Simulation summary

Experiment gives Fe3Al (Fm-3m) a band gap of 0 eV (metallic, no gap). When D03 triiron aluminide is calculated with DFT-r2SCAN, the theoretical band gap is 0.00 eV. We ran DFT-r2SCAN on NbNi4 in I4/m and found that its formation energy per atom is -0.17 eV atom⁻¹. We ran DFT-r2SCAN on monoclinic Ni4 Ru2 Si10 V1 W1 in C2 and found that its near-Fermi-level density of states (DOS, window half-width ≈ 0.4 eV) is 0.267 states/eV per atom. When cubic HgS (mercury sulfide) in Pm-3m is calculated with DFT-PBEsol, the near-Fermi-level density of states (DOS, window half-width ≈ 0.2 eV) is 0.981 states/eV per atom and the mean Fermi speed is 4.382 10⁵ m/s. We ran DFT-HSE06 on rhombohedral Au1 Ni2 Sc4 Zn1 in R-3m and found that its theoretical band gap is 0.00 eV. We ran rSCAN on hexagonal C2 Cd1 Ge1 Zr4 in P-6m2 and found that its near-Fermi-level density of states (DOS, window half-width ≈ 0.2 eV) is 0.443 states/eV per atom. When orthorhombic Mg4 Pd2 Sr1 Y1 in Amm2 is calculated with mBEEF, the near-Fermi-level density of states (DOS, window half-width ≈ 0.2 eV) is 0.585 states/eV per atom. We ran DFT-HSE06 on CdMgZn3O5 in P1 (+2.4% uniaxial strain along [010]) and found that its cell length a is 4.651 Å, its b-axis lattice constant is 5.853 Å, its c is 5.672 Å, its ρ_calc is 5.341 g/cc, its average nearest-neighbor distance is 2.003 Å and its shortest O–neighbor distance in the first coordination shell is 1.969 Å.